| Crystal | Space group | Functional | Colour CIELAB (L*) | Colour CIELAB (a*) | Colour CIELAB (b*) | Colour CIELAB (C*) |
|---|---|---|---|---|---|---|
| MgHf4In5 | P4/mmm, No. 123 | DFT-r2SCAN | 78 | 0.00 | 1 | 1 |